Calculated properties

1. gaseous c-C4F8O, name: octafluorotetrahydrofuran: r²SCAN-D4//ωB97X-D3(BJ) (remark: not checked against measurements) adiabatic electron affinity (anion strongly elongated) 0.39 eV, vertical detachment energy of the anion (strongly elongated geometry) 3.03 eV